{"compound": "6H-silicon carbide", "method": "PBEsol", "remark": "doubtful: it includes the strain energy of another functional's geometry", "formation energy per atom [eV/atom]": -0.27, "experiment": "formation enthalpy = -65.2 kJ/mol, or -0.338 eV/atom (6H, 298 K)"}
{"compound": "trigonal CdZn7S6Te2", "space_group": "P3m1", "system": "+0.5% biaxial strain in the (11-20) plane", "method": "PBEsol", "perpendicular strain ε⊥ along the (11-20) normal [%]": -0.410}
{"compound": "tetragonal TaNiAl2", "space_group": "I4/mmm", "method": "PBE", "DOS within ~0.2 eV of EF [states/eV per atom]": 0.718, "⟨vF⟩ [10⁵ m/s]": 3.219, "C11 [GPa]": 196.8, "C12 [GPa]": 88.07, "C13 [GPa]": 117.2, "C33 [GPa]": 214.8}
{"compound": "W3SnC", "space_group": "Pm-3m", "method": "PBEsol", "calculated energy gap [eV]": 0.00}
{"compound": "trigonal Hf2Zr", "space_group": "P-3m1", "system": "at 1 GPa", "method": "PBEsol", "DOS within ~0.2 eV of EF [states/eV per atom]": 0.868}
{"compound": "tetragonal W2Mo2GeSi7", "space_group": "P4mm", "method": "PET-OMat-S (machine-learned potential)", "V/N [Å3/atom]": 13.8}
{"compound": "trigonal GaAl2AsSb2", "space_group": "P3m1", "system": "-2.25% biaxial strain in the (0001) plane, other dimensions held", "method": "B3PW91", "calculated energy gap [eV]": 1.24}
{"compound": "tetragonal IrPtCoAl3", "space_group": "P4mm", "method": "PBE", "formation energy per atom [eV/atom]": -0.81}